Computed values

r²SCAN+SOC predicts that Sr2GaSbP (P2_1/m, monoclinic) (remark: doubtful: it includes the strain energy of another functional's geometry) has an E_f of -1.0 eV per atom. DFT-PBEsol predicts that Ta3W4Mo2 (P-3m1) has a mean atomic volume of 16 Å³ per atom.